Computed values

crystal  symmetry  case  method  remark  activation energy of diffusion at a fixed vacancy concentration [eV]
NbB<sub>2</sub>  No. 191  potassium diffusion by exchange with a vacancy, replacing niobium, with a niobium-site vacancy as its partner  r2SCAN meta-GGA  this method missed its lab check; the ideal crystal is unstable in this method  6.11
TiB<sub>2</sub>  No. 191  niobium diffusion by exchange with a vacancy, replacing titanium, with a titanium-site vacancy as its partner  PBEsol on r2SCAN geometries  the same calculation in r2SCAN missed its lab check; may not be converged with the cell's size  7.22
TiSi2  Cmcm  Sc migration by the vacancy mechanism, on Ti's site, paired with a vacancy of Ti, axes a < c < b  r2SCAN meta-GGA  this method missed its lab check; an upper bound  5.24
Ti<sub>3</sub>SiC<sub>2</sub>  No. 194  tin diffusion by exchange with a vacancy, replacing silicon, with a silicon-site vacancy as its partner  optB86b-vdW on r2SCAN geometries  the same calculation in r2SCAN missed its lab check  0.83
Ni2Si  Pnma  Rh migration by the vacancy mechanism, on Ni's site, paired with a vacancy of Ni, axes b < a < c  PBEsol on r2SCAN geometries  the same calculation in r2SCAN missed its lab check  1.19
Pd<sub>2</sub>Si  No. 189  copper diffusion by exchange with a vacancy, replacing palladium, with a palladium-site vacancy as its partner  PBEsol on r2SCAN geometries  the same calculation in r2SCAN missed its lab check  0.95
WSi2  I4/mmm  Pd migration by the vacancy mechanism, on W's site, paired with a vacancy of W  PBEsol on r2SCAN geometries  the same calculation in r2SCAN missed its lab check; may not be converged with the cell's size; an upper bound  6.41
IrAl  No. 221  rhenium diffusion by exchange with a vacancy, replacing iridium, with an iridium-site vacancy as its partner  r2SCAN meta-GGA  this method missed its lab check; the ideal crystal is unstable in this method; may not be converged with the cell's size; an upper bound  6.02
Ni2Al3  P-3m1  V migration by the vacancy mechanism, on Al's site, paired with a vacancy of Al  r2SCAN meta-GGA  this method missed its lab check; an upper bound  0.68
NbC  No. 225  cadmium diffusion by exchange with a vacancy, replacing niobium, with a niobium-site vacancy as its partner  RPBE on r2SCAN geometries  the same calculation in r2SCAN missed its lab check; the ideal crystal is unstable in this method; an upper bound  3.16
OsAl  No. 221  manganese diffusion by exchange with a vacancy, replacing osmium, with an osmium-site vacancy as its partner  PBEsol on r2SCAN geometries  the same calculation in r2SCAN missed its lab check; an upper bound  2.94
TiAlN2  I41/amd  Be migration by the vacancy mechanism, an ordered alloy, on N's site, paired with a vacancy of N  optB86b-vdW on r2SCAN geometries  the same calculation in r2SCAN missed its lab check  1.64
Ti2CN  I41/amd  Sn migration by the vacancy mechanism, an ordered alloy, on Ti's site, paired with a vacancy of Ti  r2SCAN meta-GGA  this method missed its lab check  4.05
NbN  No. 187  cadmium diffusion by exchange with a vacancy, replacing niobium, with a niobium-site vacancy as its partner  PBEsol on r2SCAN geometries  the same calculation in r2SCAN missed its lab check  2.50
HfN  No. 225  rhodium diffusion by exchange with a vacancy, replacing nitrogen, with a nitrogen-site vacancy as its partner  RPBE on r2SCAN geometries  the same calculation in r2SCAN missed its lab check  2.96
NiAl  No. 221  iridium diffusion by exchange with a vacancy, replacing nickel, with a nickel-site vacancy as its partner  optB86b-vdW on r2SCAN geometries  the same calculation in r2SCAN missed its lab check  3.21